Computed values

Calculations on MnCu2Al Heusler alloy [Fm-3m] with r2SCAN+SOC yield a net magnetization of 0.93 μB per atom. In the lab, it shows a saturation moment per atom of 1 μB (Heusler). Calculations on ZrNi2Ge2 [P4/nmm, No. 129] with PET-OMat-S (machine-learned potential) yield a minimum optical phonon frequency ω_min at the Γ point (imaginary modes negative) of 71.29 cm-1.